Simulation summary

B1WC predicts that Ba2TcH7 (Cm) (+4.5% shear strain between [001] and [010]) has a computed band gap of 2.68 eV. HSE06 predicts that RbKS (P4<sub>2</sub>/mmc, tetragonal) has a computed smallest direct gap of 3.076 eV. PBEsol gives K<sub>2</sub>HOCl (P2<sub>1</sub>/m, monoclinic) (+1% axial strain in the [001] direction) an energy relative to the unstrained cell of 0.201 meV/atom and a uniaxial stress, positive in tension of 0.311 GPa. PBEsol predicts that Hf8CN (Fm-3m) has a volume of 18.0 Å³ per atom. optB88-vdW predicts that GaB<sub>2</sub>N<sub>2</sub>P (I-4m2, tetragonal) (ε<sub>biax</sub> = -1% in the (110) plane) has a computed smallest direct gap of 1.135 eV. PET-MAD-S 1.6 (machine-learned potential) gives Zn<sub>6</sub>Te<sub>5</sub>O (P31m, trigonal) a transverse speed of sound in a polycrystal of 2.122 km/s and an elastic Debye temperature of 241.8 K. HSE06+D3 predicts that SnCl<sub>3</sub> (R-3, rhombohedral) has a computed band gap of 3.99 eV. PBEsol gives TaTi2Co9 (P-3m1) a bulk modulus of 252 GPa. OFR2 predicts that PtTiCu<sub>2</sub> (Cmmm, orthorhombic) has an energy of formation of -0.21 eV per atom. r2SCAN predicts that Mg2Sb3As (C2) has an energy of formation of -0.29 eV per atom. HSE06 gives A15 vanadium-gallium (Pm-3n, cubic) (ε<sub>biax</sub> = +1.5% in the (001) plane) a volume of 13.3 Å³ per atom. HSE06 predicts that Mg4CuAl (I422) has a volume of 19.7 Å³ per atom.